Simulation summary

At the SevenNet-l3i5 (machine-learned potential) level, In substituting for Ge (site 6 of 8) in Ge4Si3 (space group Cm) (1 in 24) shows a substitution energy E_sub of 0.67 eV.

According to BEEF-vdW, a neutral missing titanium atom (VTi) in TiMo7 (space group R-3m, #166) (32-atom cell) has an average DOS within approximately ±0.4 eV of the Fermi level of 0.693 states/eV per atom.

At the BEEF-vdW level, lead on the indium site (PbIn) in MgLaZn2In (space group I-4m2, #119) (1 in 5) shows an average DOS within approximately ±0.4 eV of the Fermi level of 0.553 states/eV per atom.

According to DFT (PBEsol), Ga substituting for Pd in PdTe2 (space group P-3m1) (1 in 9) has a substitution energy E_sub of 0.74 eV.

At the PET-OMat-S (machine-learned potential) level, Ca substituting for Ba in BaYMnS4 (space group P21/m) (1 in 4) shows a substitution energy E_sub of 0.71 eV.

At the HSE06 hybrid DFT level, a thin film exposing the (110) face of YSc2Ni3 (about 9 Å thick) shows a calculated energy band gap of 0.00 eV.

At the HISS level, manganese on the copper site (MnCu) in RhCuSe4 (space group P2/m, #10) (1 in 4) shows a total magnetic moment per cell of 2.365 Bohr magnetons and a largest on-site spin moment of 4.019 Bohr magnetons.

According to HSE06 hybrid DFT, a neutral Si vacancy in TiSi (space group Cmcm) (24-atom cell) has an average DOS within approximately ±0.4 eV of the Fermi level of 0.446 states/eV per atom.

According to r2SCAN meta-GGA, Bi substituting for Te in CsLaTe2 (space group R-3m) (1 in 14) has a total magnetic moment per cell of 1 Bohr magnetons and a largest on-site spin moment of 0.486 Bohr magnetons.

According to vdW-DF2, scandium on the calcium site (ScCa) in SrCaGaSi (space group Amm2, #38) (1 in 7) (remark: doubtful: it includes the strain energy of another functional's geometry) has a substitution energy E_sub of 0.49 eV.

According to r2SCAN meta-GGA, the (110) face of SrCa2Zn3 (space group P4/mmm, #123) (10.4 Å film) has a surface energy of 0.68 J/m2.

According to r2SCAN meta-GGA, Se substituting for Te in Cu2HgSnTe4 (space group I-42m) (1 in 16) has a substitution energy E_sub of -0.19 eV.

At the HISS level, a thin film exposing the (110) face of Rh5Ni (about 8 Å thick ({100} on the underlying cubic axes), with Pd for the outermost Ni) shows a calculated energy band gap of 0.00 eV.

At the r2SCAN meta-GGA level, the (110) face of NbNi (space group P4/mmm, #123) (5.7 Å film) shows a surface energy of 2.35 J/m2.

According to r2SCAN meta-GGA, CsBr2 (space group I4/mmm, #139) has a calculated direct band gap of 2.231 eV.

At the optB88-vdW level, the (0001) face of CaIrO3 (space group R-3, #148) (9.7 Å film) shows an average DOS within approximately ±0.2 eV of the Fermi level of 0.516 states/eV per atom, a spin polarization near the Fermi level of -73.31 % and a largest on-site spin moment of 0.583 Bohr magnetons.

According to HSE06 hybrid DFT, a thin film exposing the (100) face of CaMgGa2Al (about 11 Å thick) has a calculated energy band gap of 0.00 eV.

At the r2SCAN meta-GGA level, the (10-10) face of CaMgSc2Zn4 (space group R-3m, #166) (5.4 Å film) shows a mean nearest-neighbour (NN) spacing of 2.750 Å, a slab thickness d between the centres of the outermost atoms of 5.374 Å and a minimum atomic pair distance r_min of 2.563 Å.

According to mBEEF, the (110) surface of CaMgLaAg (space group P4mm) (8.0 Å film) has a vacuum work function of 3.10 eV.

At the DFT-LDA level, Ir3Al4 (space group C2/m, #12) shows a calculated energy band gap of 0.00 eV.

At the r2SCAN meta-GGA level, a sheet of ScBi2SbSe6 (space group Cm) (1 layer) (remark: doubtful: it includes the strain energy of another functional's geometry) shows a formation energy from the elements of -0.75 eV atom⁻¹.

At the r2SCAN meta-GGA level, neutral nitrogen in an interstitial position (N_i) in ZrPtNi4 (space group F-43m, #216) (24-atom cell) shows an average DOS within approximately ±0.4 eV of the Fermi level of 0.879 states/eV per atom.

According to HSE06 hybrid DFT, Rh2AgZn3 (space group P4/mmm, #123) has a calculated energy band gap of 0.00 eV.

At the r2SCAN meta-GGA level, the (010) face of Na2HOBr (space group P21/m, #11) (5.6 Å film) shows an ionization potential (IP) of 5.23 eV.

At the optB88-vdW level, indium on the strontium site (InSr) in Sr2Cu3O5 (space group Cmmm, #65) (1 in 8) shows an average DOS within approximately ±0.4 eV of the Fermi level of 0.264 states/eV per atom.

At the HISS level, lithium on the magnesium site (LiMg) in Sr4Mg3 (space group Cmmm, #65) (1 in 12) shows an average DOS within approximately ±0.4 eV of the Fermi level of 0.874 states/eV per atom.

At the WC level, iridium on the rhodium site (IrRh) (14-fold site) in Rh3Ga4 (space group R-3m, #166) (1 in 12) (remark: doubtful: it includes the strain energy of another functional's geometry) shows a substitution energy E_sub of 0.64 eV.

At the HSE12 level, the (101) face of VMoTaO6 (space group P-421m, #113) (8.3 Å film) shows a CBM depth below vacuum of 4.22 eV.

At the r²SCAN+D3(BJ)-ATM level, a neutral missing mercury atom (VHg) (site 2 of 2) in Hg2Zn4S5Se (space group P3m1, #156) (36-atom cell) (remark: doubtful: the moment doesn't fit the electron count, so bands are partly filled on this k-mesh) shows a total magnetic moment per cell of 0.723 Bohr magnetons and a largest on-site spin moment of 0.113 Bohr magnetons.

According to r²SCAN+SOC, the (100) surface of Rh2Pt (space group Pnma) (8.1 Å film) (remark: doubtful: it includes the strain energy of another functional's geometry) has a surface energy of 2.48 J/m2.

At the PET-OMat-S+D3(BJ) (machine-learned potential) level, Ag2CuPS4 (space group Aem2, #39) shows a formation energy from the elements of -0.28 eV atom⁻¹.

According to DFT (PBEsol), the (010) surface of TaNb2 (space group Cmmm) (20.8 Å film) has a vacuum work function of 4.71 eV.